Compound, Space group, Case, Functional, Remark, Result
Ti9O17, P-1, "+2% biaxial strain in the (010) plane, other dimensions held", GFN1-xTB (tight binding), -, "near-Fermi-level density of states (DOS, window half-width ≈ 0.4 eV) 0.939 states/eV per atom; energy relative to the unstrained structure 7.214 meV per atom; average in-plane stress (σ_xx + σ_yy)/2 (tensile > 0) 5.665 GPa"
MnRhAsO, Pmmn, ↑↑↓↓ spin order, DFT (r2SCAN), -, "near-Fermi-level density of states (DOS, window half-width ≈ 0.4 eV) 0.331 states/eV per atom; maximum site-projected spin moment 4.165 Bohr magnetons; relative total energy (ferromagnetic start = 0) 36.20 meV per Mn atom"
spinel ZnTi2O4, -, +1% biaxial strain parallel to (111), DFT (r2SCAN), -, "near-Fermi-level density of states (DOS, window half-width ≈ 0.4 eV) 0.575 states/eV per atom; energy relative to the unstrained structure 1.435 meV per atom; average in-plane stress (σ_xx + σ_yy)/2 (tensile > 0) 2.332 GPa"
MnCo4Te6, R-3, -2% biaxial strain in the (0001) plane, DFT (r2SCAN), not the ground state, "near-Fermi-level density of states (DOS, window half-width ≈ 0.4 eV) 0.403 states/eV per atom; spin polarization near E_F 45.54 %; maximum site-projected spin moment 4.061 Bohr magnetons"